DFT results

Pt3Ni5 in C2/m, no. 12, iron replacing nickel (next to 9 Ni and 3 Pt), 1 in 15 | hybrid DFT (HSE06) (remark: doubtful: the cells may be in different spin or electronic states, so their differences needn't come from the stated change) | substitution energy -0.32 eV
MgSc2Ir, (110) film, about 9 Å thick (on the ordered crystal's own axes), with Ru for the outermost Ir | HISS (remark: doubtful) | N(E) within ~0.2 eV of EF 0.725 states/eV per atom
Fe, (0001) film, about 8 Å thick | DFT (PBEsol) | unit cell dimension a 2.425 angstrom | average nearest-neighbor distance 2.363 angstrom | thickness t measured between outermost atomic centres 5.738 angstrom
VMo6 in R-3m, no. 166 | hybrid DFT (HSE06) | N(E) within ~0.4 eV of EF 0.412 states/eV per atom
Mo2CoNi3Si6 in Pm, no. 6 | WC | N(E) within ~0.4 eV of EF 0.519 states/eV per atom
RbK3ZnP2 in R3m, no. 160 | PET-MAD-S 1.6 (machine-learned potential) | average volume per atom 35.2 Å^3/atom
pyrite-type IrO2, selenium replacing iridium, 25% Se | DFT (r2SCAN) (remark: doubtful) | average distance from the dopant site to its 6 nearest neighbors 2.049 angstrom | relative change in volume per atom 2.200 %
Ba3Ti2O6 in I4/mmm, no. 139 | hybrid DFT (HSE06) | N(E) within ~0.4 eV of EF 0.210 states/eV per atom
MoRh3Zn2 in P4/mmm, no. 123, (110) surface, 8.0 Å film | BEEF-vdW | vacuum work function 4.92 eV
BaSrTl2I6 in R3, no. 146, neutral barium-on-thallium antisite defect (site 2 of 2), 30-atom cell | hybrid DFT (HSE06) | calculated widest band gap in the vicinity of the Fermi level 3.269 eV | calculated E_LUMO − E_HOMO 0.938 eV | cell spin magnetic moment 1 μ_B | maximum local spin moment 0.364 μ_B
Cs2PdS2 in Immm, no. 71 | mTASK (remark: doubtful) | electron band mass 1.03 mₑ
ordered Hg0.75Zn0.25S in Cm, no. 8 | DFT (r2SCAN) (remark: doubtful: the gap is so narrow that the bands may be inverted) | hole effective mass (harmonic mean over directions) 0.121 mₑ